First-principles data

MnCo2Ni9 (P4/mmm)
functional: r²SCAN
closest Co–Ni contact distance: 2.46 Å
distance between nearest nickel atoms: 2.46 Å
closest Mn–Ni contact distance: 2.48 Å

tetragonal lanthanum carbide (#139)
functional: r²SCAN
distance between nearest carbon atoms: 1.29 Å
closest La–C contact distance: 2.64 Å